{"formula": "ZrHoS2", "sg": "R-3m", "xc": "DFT-PBE", "volume [Å³/atom]": 19.2}
{"formula": "FeMn2AgS4", "sg": "I-42m", "xc": "hybrid DFT (HSE06)", "volume [Å³/atom]": 21.7}
{"formula": "TiHf2YN4", "sg": "P63/mmc", "xc": "DFT (r2SCAN)", "volume [Å³/atom]": 11.8}
{"formula": "Mn3GeO5", "sg": "P-31m", "xc": "r2SCAN+U", "volume [Å³/atom]": 14.5}